amorphous oxide of In and Zn in the atomic ratio 2:1, In atom (bonded to 5 O; 3.83 Å from the defect) at interstitial H (charge -1; as H on metal; nearest metals In at 1.8 Å, In at 1.9 Å, In at 3.0 Å, In at 3.4 Å and Zn at 3.7 Å) by LAK on r2SCAN geometries (remark: such values missed their lab check, which had only other elements; a learned potential made the glass; usually not the lowest form at this charge; includes a lasting rearrangement of the glass) -> ¹¹⁵In NMR quadrupolar coupling parameter C_Q -189 MHz
cubic SeZn (F4̄3m, cubic), [110] tensile deformation with full transverse and shear relaxation by HSE06 on r2SCAN geometries (remark: on a coarse k-mesh that may miss the band edges) -> band-gap energy at the highest point of the r2SCAN stress–strain curve 1.61 eV
CHC/Rh(100) by optB88-vdW//rev-vdW-DF2 (remark: the same calculation in rev-vdW-DF2 missed its lab check) -> formation energy relative to CH₄(g) and H₂(g) 1.88 eV
α-cristobalite SiO2(101) with 4.9 single silanols per nm², reaction O-Sn(NMe2)3* + H2S → O-Sn(NMe2)2(SH)* + HNMe2 (co-reactant's ligand exchange; following O-H* + Sn(NMe2)4 → O-Sn(NMe2)3* + HNMe2; the grafted Sn is bonded to one O of the surface), 1.63 nm² cell by transition-state theory on r2SCAN+rVV10 (remark: this method missed its lab check on barriers) -> log k (k in s⁻¹) for crossing the barrier from an intermediate, 300 °C 10.5, log k (k in s⁻¹) for crossing the barrier from an intermediate, 400 °C 10.8
cubic BN (F4̄3m, cubic), H substituting for N, charge state -2, H relaxed off-center, resembling an interstitial–vacancy pair by HSE06 (partly with r2SCAN force constants) + T-matrix (remark: not checked against measurements; the defect's scattering is probably a little low; a charged defect's resonance can depend on the cell's size; from a small supercell, whose images affect the defect strongly) -> lowest phonon scattering resonance frequency (sharp or broad) from phase-shift analysis 13 THz
triclinic ordered GeSe₀.₂₅S₀.₇₅ (P1̄, triclinic), P substituting for Ge, ordered alloy, 2i site coordinated by 2 S and 1 Se, mean distance 2.47 Å by r2SCAN+rVV10 with HSE06 band edges (remark: this method missed its lab check) -> (+/−) thermodynamic transition level above the valence band edge 1.00 eV, (+/−) thermodynamic transition level below the conduction band edge 0.62 eV
hydroxylated α-Al₂O₃(11̄02) substrate with 4.1 × 10¹⁴ terminal and 4.1 × 10¹⁴ bridging OH groups per cm², surface Al atom (bonded to 5 O, and to O of the adsorbate; 1.6 Å below the adsorbate-free surface's top heavy atom) beside intact adsorbed acetylacetone (enol), θ = 0.82 nm⁻² by PBEsol ΔSCF on r2SCAN+rVV10 geometries (remark: at best metastable, as a reacted form is lower) -> Al 2p3/2 BE shift from the substrate signal 0.10 eV
MgO (Fm-3m), Cu on Mg's site, net spin 1 μB at charge 0 and 0 μB at charge -1 by hybrid DFT (HSE06) -> (0/−) thermodynamic transition level above the valence band edge 3.80 eV, (0/−) thermodynamic transition level below the conduction band edge 2.74 eV
cubic ordered Mg₀.₂₅Zn₀.₇₅Se (P4̄3m, cubic), H substituting for Se, ordered compound, μi set to the pure elements by hybrid DFT (HSE06) (remark: not checked against measurements) -> formation energy with the Fermi level at midgap 2.71 eV, preferred defect charge q with the electron chemical potential at mid-gap 1 e, defect formation energy of the +1 charge state for EF at the valence band edge 1.39 eV, defect formation energy of the -1 charge state for EF at the valence band edge 5.86 eV
amorphous oxide of Ga and Zn in the atomic ratio 1:2, O atom (neighbours Zn at 1.95 Å (which has 4 O), Zn at 1.98 Å (3 O), Ga at 2.00 Å (4 O), Zn at 2.10 Å (4 O); 2.28 Å from the defect) at an O vacancy (charge 0; the missing O was bonded to 2 Ga and 2 Zn; nearest metals Ga at 1.5 Å, Zn at 1.5 Å, Ga at 1.9 Å, Zn at 2.9 Å and Ga at 3.5 Å), 1 eV smearing, energy calibration from the experimental ZnO peak position by r2SCAN with half a core hole (remark: not checked against measurements; a learned potential made the glass) -> maximum cross-section σ_max of the 1st of 2 O K-edge absorption peaks 1.25 Mb, oxygen K-edge photoabsorption cross section at peak 2 of 2 0.61 Mb
BP (space group F-43m) doped with 6.7×10²⁰ cm⁻³ C occupying 1.56% of the B sublattice, neutral dopants in a periodic supercell, undoped r2SCAN lattice parameters, without SOC by DFT (r2SCAN) (remark: the same calculation in HSE06 missed its lab check) -> calculated electron-induced band gap change in the pristine host (jellium model, equal carrier density) -0.005 eV, m*_opt (undoped host + jellium, same electron concentration) 0.376 m_0, bare plasma frequency ωp of the dopant-free host with equally many electrons in jellium 1.57 eV
the aqueous cleavage of the Si-H bond of SiH(SiH3)2-H (a cluster model of silicon) by HF2⁻, 1 further explicit water, etchant at 1 mol/L, associative path by r2SCAN-D4/SMD//B3LYP-D4 (remark: this method missed its lab check; rough, as its top isn't a saddle; with so few waters the barrier may be far off) -> activation free energy at 25 °C (largest rise from the reactants or any earlier minimum) 73.2 kJ mol⁻¹, lg(k/s⁻¹) per bond from Eyring theory at 25 °C and c(etchant) = 1 mol/L 0.0